DFT results

PBEsol on HSE06 geometries gives the Sc$_{Al}$–B$_{Al}$ pair in AlN (aluminum nitride) (charge -1, spin 1/2, about C1 symmetry, nucleus: Al with 4 N at 1.88 to 1.90 Å, 5.31 Å from the atom with the most spin) (remark: the isotropic part lacks core polarization) an isotropic ²⁷Al hyperfine coupling a of 61.9 MHz and an axial ²⁷Al hyperfine coupling b (A∥ = a + 2b) of 1.65 MHz.
r2SCAN on HSE06 geometries gives C on O's site next to C on O's site in α-Al2O3 (space group R-3c) (charge -1, spin 1/2, about C1 symmetry, nucleus: Al with 5 O at 1.87 to 2.05 Å and 1 C at 1.92 Å, 2.76 Å from the atom with the most spin) (remark: the isotropic part lacks core polarization) an isotropic ²⁷Al hyperfine coupling a of 175 MHz and an axial ²⁷Al hyperfine coupling b (A∥ = a + 2b) of 8.78 MHz.